H₂O(a) + O(a) → 2 OH(a) step at the Ni₂Al₃(101̄1) surface terminated by Al atoms | rev-vdW-DF2 | breaking O-H bond distance at the TS 1.03 Å | H-O separation at the saddle point for the nascent bond 1.60 Å | rigid-slab imaginary frequency at the first-order saddle point, given as a positive number 32 cm⁻¹ | total net Bader charge of the adsorbed species in the TS geometry -1.79 e | ZPE correction to Ea,fwd 0.01 eV